Computed values

crystal, symmetry, theory, result
Ni2DySi2, "I4/mmm, no. 139", DFT (r2SCAN), volumetric mass density 7.59 g/cm3; energy relative to competing phases -59 meV atom⁻¹; N(EF) 0.60 per eV per atom
ordered CdSn0.5Si0.5P2, "I-4, no. 82", r²SCAN+rVV10, volumetric mass density 4.46 g/cm3; energy relative to competing phases 3 meV atom⁻¹; cohesive energy 3.36 eV per atom